First-principles data

AlSb (space group F-43m), neutral Sb vacancy, 32-atom cell, Al-rich by GGA-PBEsol (remark: doubtful) -> energy of formation 3.26 eV
ordered Zr<sub>0.25</sub>Ti<sub>0.75</sub>O<sub>2</sub> (space group Cmmm), neutral oxygen vacancy defect (site 2 of 3), 24-atom simulation cell, with respect to the elemental phases by MACE-MPA-0+D3(BJ) (machine-learned potential) -> energy of formation 4.63 eV
AgSe (space group F-43m), neutral silver vacancy defect, 32-atom simulation cell, Ag-rich chemical potentials by PET-OMat-S (machine-learned potential) -> energy of formation 1.30 eV
rocksalt MgO, neutral oxygen vacancy defect, 54-atom simulation cell, Mg-rich chemical potentials by r²SCAN -> energy of formation 1.46 eV
chalcopyrite ZnGeP2 (space group I-42d), neutral Zn-on-Ge antisite, 32-atom cell, from the pure elements by PET-OMat-S (machine-learned potential) -> energy of formation 0.88 eV
Na<sub>2</sub>PtO<sub>2</sub> (space group Immm), neutral platinum self-interstitial, 35-atom supercell at -1.2% equibiaxial strain parallel to (001), pure elements as reservoirs by MACE-MPA-0 (machine-learned potential) -> energy of formation 4.01 eV
LuFeGaO<sub>4</sub> (space group R3m), neutral gallium-on-lutetium antisite, 28-atom simulation cell, with respect to the elemental phases by GGA-PBEsol (remark: doubtful: it includes the strain energy of another functional's geometry) -> energy of formation 5.01 eV
PtCuAl<sub>4</sub> (space group P4/mmm), neutral platinum self-interstitial, 24-atom simulation cell, with respect to the elemental phases by GGA-PBEsol -> energy of formation -2.25 eV
Mg5ZnO6 (space group Cmmm), neutral Mg vacancy (site 3 of 3), 24-atom cell, from the pure elements by LAK (remark: doubtful: it includes the strain energy of another functional's geometry) -> energy of formation 8.15 eV
B27 TiSi, neutral silicon vacancy defect, 32-atom simulation cell, Si-rich chemical potentials by r²SCAN -> energy of formation 2.83 eV
Al<sub>2</sub>CS (space group R3m), neutral sulfur-on-carbon antisite, 28-atom simulation cell, with respect to the elemental phases by GGA-PBEsol -> energy of formation -0.96 eV
BaEuSi<sub>4</sub> (space group P-3m1), neutral carbon in an interstitial position, 24-atom simulation cell, with respect to the elemental phases by r²SCAN (remark: doubtful: it includes the strain energy of another functional's geometry) -> energy of formation 2.18 eV
InGa2As3 (space group Cm), neutral As vacancy (next to 1 Ga and 3 In), under +0.8% of biaxial strain in the (10-10) plane ({211} on the underlying cubic axes), 24-atom cell, from the pure elements by GGA-PBEsol -> energy of formation 2.04 eV
ordered AlTe<sub>0.5</sub>Se<sub>0.5</sub>, neutral tellurium-on-selenium antisite in a sheet, 36-atom simulation cell, with respect to the elemental phases by GGA-PBEsol -> energy of formation 0.59 eV
ordered Mg<sub>0.5</sub>Zn<sub>0.5</sub>O (space group P3m1), neutral magnesium-on-zinc antisite, 36-atom simulation cell, with respect to the elemental phases by GGA-PBEsol -> energy of formation -2.43 eV
ordered Ge<sub>0.5</sub>Si<sub>2.5</sub>N<sub>4</sub> (space group I-4), neutral nitrogen vacancy defect (next to 1 Ge and 2 Si), 28-atom simulation cell, with respect to the elemental phases by SevenNet-0+D3(BJ) (machine-learned potential) -> energy of formation 3.91 eV
Sc3InN4 (space group Pm-3m), neutral In vacancy, 32-atom cell, from the pure elements by AM05 (remark: doubtful: it includes the strain energy of another functional's geometry) -> energy of formation 4.16 eV
Hg<sub>3</sub>Te<sub>2</sub>Br<sub>2</sub> (space group I2<sub>1</sub>3), neutral bromine-on-tellurium antisite, 28-atom simulation cell, with respect to the elemental phases by GGA-PBEsol (remark: doubtful) -> energy of formation 0.44 eV
α-ZrSi (space group Pnma), neutral O interstitial, 32-atom cell, Si-rich by GGA-PBEsol -> energy of formation -1.99 eV
InGa3Sb4 (space group P-4m2), neutral Ga-on-In antisite, 32-atom cell, from the pure elements by GGA-PBEsol -> energy of formation -0.14 eV
SbI<sub>3</sub> (space group P-31m), neutral lithium in an interstitial position, 24-atom simulation cell, I-rich chemical potentials by PBE+D3(BJ) -> energy of formation -1.07 eV
wurtzite GaAs (space group P63mc), neutral As vacancy, 36-atom cell, As-rich by GGA-PBEsol -> energy of formation 3.06 eV
ordered Ta<sub>5</sub>Ge<sub>1.5</sub>Si<sub>1.5</sub> (space group Fmm2), neutral tantalum vacancy defect (next to 2 Ge, 3 Si and 6 Ta), 32-atom simulation cell, with respect to the elemental phases by AM05 (remark: doubtful: it includes the strain energy of another functional's geometry) -> energy of formation 3.15 eV
Ti2HfCN2 (space group Imm2), neutral C vacancy, 30-atom cell, from the pure elements by r²SCAN -> energy of formation 1.81 eV